Simulation summary

Task: estimate the DFT-HSE06 result for lanthanum diarsenide (P21/c).
Answer: theoretical band gap 0.44 eV

Q: What does DFT-r2SCAN give for the strontium silver germanide SrAg6Ge2 (P4/mmm)?
A: The net magnetic moment is 0.00 μB/atom.

Q: What does the RPA on a reaction (on r2SCAN's orbitals) give for the magnesium nickel hydride MgNi3H6 (R3)?
A: The energy to give off H2 by the RPA is -0.48 eV per molecule.

Task: estimate the DFT-r2SCAN result for the cerium ruthenium boride CeRuB2 (Pnma).
Answer: formation energy -0.61 eV/atom

Task: estimate the DFT-r2SCAN result for KO3RbSi (C2/m).
Answer: formation energy -2.50 eV/atom

Q: What does DFT-r2SCAN give for CaAl2O4 (P21/m)?
A: The formation energy is -3.31 eV/atom.
Experiment gives CaAl2O4 (orthorhombic) a formation enthalpy of -2326 kJ/mol.

Q: What does r2SCAN+rVV10 give for a (011)-oriented surface of InSTe (P21/c)?
A: The surface energy is 0.44 J/m2.

Task: estimate the DFT-r2SCAN result for the cobalt germanide Co5Ge (Cmmm).
Answer: net magnetic moment 1.42 μB/atom